1. Si (Fd3̄m, no. 227), Hf on Si's site at the Frank partial of interstitial type, Burgers vector 1/3⟨111⟩, line along ⟨110⟩, fault plane (111), core structure: 5/7 ring, with every atom fourfold, one defect per 15.4 Å of line: HSE06 on r2SCAN geometries (remark: not checked against measurements) most stable charge state at the dislocation core with the Fermi level at mid-gap 0.00 e, ground-state charge of the defect in bulk material away from the dislocation, EF at the middle of the band gap 0.00 e, (+1/0) transition level above the bulk valence band maximum for the defect at the dislocation core 0.26 eV
2. C1 Si1 (P6₃mc, no. 186), V on Si's site at the C core of the Frank partial of vacancy type, 4H polytype, b = 1/4[0001], ξ along ⟨11-20⟩, faulted (0001) plane, lowest-energy core among those searched, 12.3 Å line length per defect: HSE06 on r2SCAN geometries (remark: not checked against measurements) most stable charge state at the dislocation core with the Fermi level at mid-gap 0.00 e, ground-state charge of the defect in bulk material away from the dislocation, EF at the middle of the band gap 0.00 e, (+1/0) transition level above the bulk valence band maximum for the defect at the dislocation core 0.83 eV, (0/-1) transition level above the bulk valence band maximum for the defect at the dislocation core 1.64 eV, charge transition level ε(+1/0) in the bulk, relative to the VBM 1.05 eV, charge transition level ε(0/-1) in the bulk, relative to the VBM 1.96 eV
3. ZnS (F-43m), O on S's site at the S core of the 30° Shockley partial, Burgers vector 1/6⟨112⟩, line along ⟨110⟩, glide plane (111), core structure: glide set, unreconstructed, one defect per 15.2 Å of line: HSE06 on r2SCAN geometries (remark: not checked against measurements) most stable charge state at the dislocation core with the Fermi level at mid-gap 0.00 e, ground-state charge of the defect in bulk material away from the dislocation, EF at the middle of the band gap 0.00 e
4. GaN (P63mc), Sn on Ga's site at the perfect basal screw dislocation, Burgers vector 1/3⟨11-20⟩, line along ⟨11-20⟩, core structure: shuffle set, in the middle of a six-membered ring, one defect per 12.7 Å of line: HSE06 on r2SCAN geometries (remark: not checked against measurements) most stable charge state at the dislocation core with the Fermi level at mid-gap 1 e, ground-state charge of the defect in bulk material away from the dislocation, EF at the middle of the band gap 1 e
5. As1 B1 (F4̄3m, no. 216), Si on B's site at the As core of the 30° Shockley partial, Burgers vector 1/6⟨112⟩, line along ⟨110⟩, glide plane (111), core structure: glide set, with its core atoms paired along the line, one defect per 13.5 Å of line: HSE06 on r2SCAN geometries (remark: not checked against measurements) most stable charge state at the dislocation core with the Fermi level at mid-gap -1 e, ground-state charge of the defect in bulk material away from the dislocation, EF at the middle of the band gap 1 e
6. excess Ir atom in non-crystalline ZrSiO₄, Fermi level at the middle of the band gap: HSE06 on r2SCAN geometries (remark: not checked against measurements; a learned potential made the glass) minimum-energy charge state q 1 e
7. excess K atom in non-crystalline Sc₂O₃, Fermi level at the middle of the band gap: DD-PBE0 on r2SCAN geometries (remark: not checked against measurements; a learned potential made the glass) minimum-energy charge state q 1 e
8. Ga1 Sb1 (F4̄3m, no. 216), Ga vacancy at the Sb core of the 90° Shockley partial, Burgers vector 1/6⟨112⟩, line along ⟨110⟩, glide plane (111), core structure: glide set, with the double-period reconstruction, one defect per 17.3 Å of line: HSE06 on r2SCAN geometries (remark: not checked against measurements; an electronic state is unsure) most stable charge state at the dislocation core with the Fermi level at mid-gap -3 e, ground-state charge of the defect in bulk material away from the dislocation, EF at the middle of the band gap -3 e, charge transition level ε(0/-1) in the bulk, relative to the VBM 0.11 eV, charge transition level ε(-1/-2) in the bulk, relative to the VBM 0.21 eV, charge transition level ε(-2/-3) in the bulk, relative to the VBM 0.38 eV
9. excess Zn atom in non-crystalline Zr₂Al₂O₇, Fermi level at the middle of the band gap: PBEsol on r2SCAN geometries (remark: not checked against measurements; a learned potential made the glass) minimum-energy charge state q 2 e
10. excess Ni atom in non-crystalline AlN, Fermi level at the middle of the band gap: r2SCAN+rVV10 on r2SCAN geometries (remark: not checked against measurements; a learned potential made the glass) minimum-energy charge state q 0.00 e
11. GaP (F-43m), As on Ga's site at the Ga core of the 30° Shockley partial, Burgers vector 1/6⟨112⟩, line along ⟨110⟩, glide plane (111), core structure: glide set, with its core atoms paired along the line, one defect per 15.4 Å of line: HSE06 on r2SCAN geometries (remark: not checked against measurements) most stable charge state at the dislocation core with the Fermi level at mid-gap 2 e, ground-state charge of the defect in bulk material away from the dislocation, EF at the middle of the band gap 1 e, charge transition level ε(+2/+1) in the bulk, relative to the VBM 0.80 eV, charge transition level ε(+1/0) in the bulk, relative to the VBM 1.19 eV, charge transition level ε(0/-1) in the bulk, relative to the VBM 2.19 eV
12. extra Sr atom in amorphous sp²-bonded BN, Fermi level at the middle of the band gap: HSE06 on r2SCAN geometries (remark: not checked against measurements; the glass is a bond-switching model) minimum-energy charge state q 2 e
13. excess Ir atom in non-crystalline GeSe, Fermi level at the middle of the band gap: HSE06 on r2SCAN geometries (remark: not checked against measurements; a learned potential made the glass) minimum-energy charge state q 1 e